Computed values

formula; space group; theory; electron band mass [mₑ]
Na3LiZnFeO6; C2; r2SCAN+U; 28.00